According to PBE, rhombohedral Zn2SnGeO6 in R3 (+1.5% (0001) biaxial strain) has a mean electron effective mass of 0.17 electron masses.